DFT results

[DD-RSH-CAM] Rb2SiS3 in C2/m: calculated max. energy gap near EF = 5.345 eV, calculated gap between the highest occupied and lowest unoccupied levels = 5.345 eV
[r2SCAN+rVV10] SnZnO2 in Pm: calculated max. energy gap near EF = 1.222 eV, calculated gap between the highest occupied and lowest unoccupied levels = 1.222 eV
[sX-LDA] Pt2STe3, two-dimensional (2D) nanosheet: calculated max. energy gap near EF = 0.435 eV, calculated gap between the highest occupied and lowest unoccupied levels = 0.435 eV
[r2SCAN0] Ga2S2Te in I4_1md: calculated max. energy gap near EF = 4.032 eV, calculated gap between the highest occupied and lowest unoccupied levels = 4.032 eV
[vdW-DF2] Sc3In2Al3N8 in P2/m: calculated max. energy gap near EF = 1.618 eV, calculated gap between the highest occupied and lowest unoccupied levels = 1.618 eV
[DFT (PBEsol)] Sr2CaPbTe4 in P2/m: calculated max. energy gap near EF = 1.913 eV, calculated gap between the highest occupied and lowest unoccupied levels = 1.913 eV
[DFT-LDA] Pb4CdSTe4 in C2/m, neutral V_Pb (next to 6 Te), 30 atoms per supercell: calculated max. energy gap near EF = 0.718 eV, calculated gap between the highest occupied and lowest unoccupied levels = 0.000 eV
[HISS] Cd3ZnS4 in Cc, neutral V_Cd (site 3 of 3), 32 atoms per supercell: calculated max. energy gap near EF = 1.290 eV, calculated gap between the highest occupied and lowest unoccupied levels = 0.353 eV, net magnetic moment of the simulation cell (spin only) = 2 Bohr magnetons, maximum atom-resolved spin moment = 0.530 Bohr magnetons
[hybrid DFT (HSE06)] Cd5ZnSe6 in P3m1: calculated max. energy gap near EF = 1.599 eV, calculated gap between the highest occupied and lowest unoccupied levels = 1.599 eV
[TASK] Pb3SnSSe3 in R3m, neutral Se_Pb (site 2 of 3), 32 atoms per supercell: calculated max. energy gap near EF = 0.893 eV, calculated gap between the highest occupied and lowest unoccupied levels = 0.893 eV
[r2SCAN+D3(BJ)-ATM] RbSb2Se4 in P-1, S substituting for Se (site 3 of 4), 1 in 24: calculated max. energy gap near EF = 1.245 eV, calculated gap between the highest occupied and lowest unoccupied levels = 1.245 eV
[r2SCAN0] Ba2LaTaO6 in R-3, Hf_Ba, 25% Hf doping: calculated max. energy gap near EF = 3.930 eV, calculated gap between the highest occupied and lowest unoccupied levels = 2.105 eV
[hybrid DFT (HSE06)] Sc7NiBr12 in R-3, neutral V_Br (site 2 of 2), 40 atoms per supercell: calculated max. energy gap near EF = 0.998 eV, calculated gap between the highest occupied and lowest unoccupied levels = 0.998 eV, net magnetic moment of the simulation cell (spin only) = 3 Bohr magnetons, maximum atom-resolved spin moment = 0.744 Bohr magnetons
[PBE0] Hg2Zn5S4Se3 in Cm: calculated max. energy gap near EF = 1.463 eV, calculated gap between the highest occupied and lowest unoccupied levels = 1.463 eV
[WC] AgAlSTe in I212121, I substituting for Te, 1 in 8: calculated max. energy gap near EF = 0.635 eV, calculated gap between the highest occupied and lowest unoccupied levels = 0.000 eV
[DD-RSH-CAM] Ta3NbO10 in P1, neutral O vacancy (site 1 of 10), 28-atom cell: calculated max. energy gap near EF = 2.692 eV, calculated gap between the highest occupied and lowest unoccupied levels = 2.326 eV
[RS-DDH] Rb4AuICl2 in P2/m: calculated max. energy gap near EF = 5.051 eV, calculated gap between the highest occupied and lowest unoccupied levels = 5.051 eV
[DD-RSH-CAM] barium oxide (BaO) in P4_2/mnm, Sr_Ba, 1 of 16 replaced: calculated max. energy gap near EF = 4.440 eV, calculated gap between the highest occupied and lowest unoccupied levels = 4.440 eV; vs observed: undoped BaO (Fm-3m): band gap 4.2 eV (single crystal)
[DFT-LDA] zinc sulfide (ZnS) in Cm: calculated max. energy gap near EF = 1.945 eV, calculated gap between the highest occupied and lowest unoccupied levels = 1.945 eV; vs observed: ZnS (phase not stated): band gap 3.67 eV
[DFT (PBEsol)] Sc2InN3 in C2/c, neutral V_Sc (site 2 of 2), 36 atoms per supercell: calculated max. energy gap near EF = 1.658 eV, calculated gap between the highest occupied and lowest unoccupied levels = 0.000 eV
[DFT (r2SCAN)] Mg2Zn4S5Se in Cm, neutral S vacancy (site 1 of 5), 36-atom cell: calculated max. energy gap near EF = 2.642 eV, calculated gap between the highest occupied and lowest unoccupied levels = 2.642 eV
[r2SCAN+rVV10] GeSb4Se7 in P-3m1, Cl substituting for Se (site 3 of 4), 1 in 28 (remark: doubtful): calculated max. energy gap near EF = 0.246 eV
[hybrid DFT (HSE06)] Ba3As2O8 in R-3m, P substituting for O (2-fold site), 1 in 16: calculated max. energy gap near EF = 2.171 eV, calculated gap between the highest occupied and lowest unoccupied levels = 1.291 eV, net magnetic moment of the simulation cell (spin only) = 1 Bohr magnetons
[hybrid DFT (HSE06)] MgCd4HgTe6 in Cm, neutral Mg_i, 36 atoms per supercell: calculated max. energy gap near EF = 0.977 eV, calculated gap between the highest occupied and lowest unoccupied levels = 0.977 eV